r2SCAN+U+rVV10 gives Tl2FeCl2F2 [C2/m] an exfoliation energy of 22.1 meV/Å², an exfoliation energy of 73 meV/atom and a layer ionisation energy of 5.30 eV.

r2SCAN+rVV10 gives Sb3AsS6 [Cmc21, no. 36] an exfoliation energy of 20.3 meV/Å², an exfoliation energy of 70 meV/atom, an exfoliation energy without relaxing the layer of 26.7 meV/Å² and an exfoliation energy from a better stacking of 20.8 meV/Å².

r2SCAN+rVV10 gives AlGeTe3 [P-31m, no. 162] an exfoliation energy of 15.9 meV/Å², an exfoliation energy of 66 meV/atom and an exfoliation energy from a better stacking of 17.0 meV/Å².

r2SCAN+rVV10 gives MnAsS4 [C2/m] an exfoliation energy of 19.1 meV/Å², an exfoliation energy of 64 meV/atom, a layer states at Fermi level of 0.15 per eV per atom, a layer work function of 5.70 eV and a layer net moment of 2.25 μB per formula unit.

r2SCAN+rVV10 predicts that Zr2TiS6 [C2/m] has an exfoliation energy of 18.7 meV/Å², an exfoliation energy of 70 meV/atom, an exfoliation energy from a better stacking of 18.9 meV/Å² and a layer ionisation energy of 6.57 eV.

r2SCAN+rVV10 gives C10H10LiNO3 [C2, no. 5] an exfoliation energy of 11.7 meV/Å², an exfoliation energy of 8 meV/atom, a layer ionisation energy of 4.74 eV and a layer electron affinity of 2.37 eV.

r2SCAN+rVV10 predicts that molybdenum telluride (MoTe3) [P21/c, no. 14] has an exfoliation energy of 22.0 meV/Å², an exfoliation energy of 85 meV/atom and a layer ionisation energy of 4.90 eV.

r2SCAN+rVV10 predicts that Hf2PSe2 [R-3m, no. 166] has an exfoliation energy of 22.0 meV/Å², an exfoliation energy of 52 meV/atom, a layer states at Fermi level of 0.24 per eV per atom, a layer work function of 5.25 eV and a layer thickness between outermost nuclei of 6.19 Å.

r2SCAN+rVV10 gives manganese iron selenide (MnFeSe4) [P2/m, no. 10] an exfoliation energy of 22.0 meV/Å², an exfoliation energy of 79 meV/atom, a layer states at Fermi level of 0.09 per eV per atom and a layer band overlap of 0.10 eV.

r2SCAN+rVV10 gives MoTeS [R3m] an exfoliation energy of 29.0 meV/Å², an exfoliation energy of 94 meV/atom, a layer step in vacuum level of 1.52 eV and a layer thickness between outermost nuclei of 3.35 Å.

r2SCAN+rVV10 predicts that MnH2C6O4S [C2/c, no. 15] has an exfoliation energy of 10.8 meV/Å², an exfoliation energy of 10 meV/atom, a layer ionisation energy of 4.34 eV and a layer electron affinity of 2.02 eV.

r2SCAN+rVV10 predicts that magnesium iodide [P-3m1, no. 164] has an exfoliation energy of 11.8 meV/Å², an exfoliation energy of 59 meV/atom and a layer ionisation energy of 6.74 eV.

r2SCAN+rVV10 gives SrPb2O2Cl2 [C2/m, no. 12] an exfoliation energy of 19.9 meV/Å², an exfoliation energy of 74 meV/atom and a layer ionisation energy of 6.40 eV.

r2SCAN+rVV10 predicts that boron sulfide [R-3c, no. 167] has an exfoliation energy of 16.7 meV/Å², an exfoliation energy of 86 meV/atom, a layer ionisation energy of 6.60 eV, a layer electron affinity of 4.44 eV and a layer thickness between outermost nuclei of 0 Å.

r2SCAN+rVV10 gives ErHCl [R-3m, no. 166] (remark: 4f levels left out) an exfoliation energy of 14.8 meV/Å², an exfoliation energy of 29 meV/atom, a layer states at Fermi level of 0.16 per eV per atom, a layer band overlap of 0.56 eV and a layer work function of 3.22 eV.

r2SCAN+rVV10 gives cobalt palladium telluride (CoPdTe4) [P2/m, no. 10] an exfoliation energy of 37.0 meV/Å², an exfoliation energy of 164 meV/atom, a layer states at Fermi level of 0.28 per eV per atom, a layer work function of 5.07 eV and a layer thickness between outermost nuclei of 2.99 Å.

r2SCAN+rVV10 gives C18H4CuF10N2O4 [P-1, no. 2] an exfoliation energy of 10.3 meV/Å², an exfoliation energy of 8 meV/atom, a layer ionisation energy of 6.58 eV and a layer electron affinity of 4.80 eV.

r2SCAN+rVV10 gives CsBi2CuBr8 [P-1] an exfoliation energy of 8.8 meV/Å², an exfoliation energy of 53 meV/atom and a layer ionisation energy of 6.30 eV.

r2SCAN+rVV10 predicts that AlPSe [C2/m] has an exfoliation energy of 14.6 meV/Å², an exfoliation energy of 61 meV/atom, a layer ionisation energy of 5.19 eV, a layer electron affinity of 4.09 eV and a layer thickness between outermost nuclei of 3.29 Å.

r2SCAN+rVV10 predicts that niobium vanadium selenide (NbV2Se6) [C2/m, no. 12] has an exfoliation energy of 21.0 meV/Å², an exfoliation energy of 72 meV/atom, an exfoliation energy from a better stacking of 23.0 meV/Å², a layer states at Fermi level of 0.46 per eV per atom and a layer work function of 5.41 eV.

r2SCAN+rVV10 gives iron tantalum sulfide (FeTa2S6) [Cm, no. 8] an exfoliation energy of 22.0 meV/Å², an exfoliation energy of 66 meV/atom and a layer ionisation energy of 6.17 eV.

r2SCAN+rVV10 gives BaLaIr intermetallic [R-3m, no. 166] an exfoliation energy of 38.9 meV/Å², an exfoliation energy of 208 meV/atom, an exfoliation energy from a better stacking of 42.4 meV/Å², a layer states at Fermi level of 0.94 per eV per atom and a layer step in vacuum level of 0.29 eV.

r2SCAN+rVV10 gives C32H30Mn2N2O10 [P-1, no. 2] an exfoliation energy of 22.6 meV/Å², an exfoliation energy of 33 meV/atom, a layer ionisation energy of 4.23 eV and a layer electron affinity of 3.36 eV.

r2SCAN+rVV10 predicts that ScSb3Te6 [R-3m, no. 166] has an exfoliation energy of 18.5 meV/Å², an exfoliation energy of 58 meV/atom and an exfoliation energy from a better stacking of 18.7 meV/Å².